First-principles data

unpassivated (110) face of rutile-structured TiO<sub>2</sub>, ordered monolayer of the carboxylic acid C12H25NO2 (R-COOH → RCOO* + H*, R = 11-aminoundecyl, H* on a surface anion), 2.61 molecules per nm², 1 per cell by rev-vdW-DF2 (remark: this kind of calculation missed its lab check; sensitive to the slab's thickness) → monolayer thickness (from the uncoated surface's top atom to the molecules', not counting H) 8.6 Å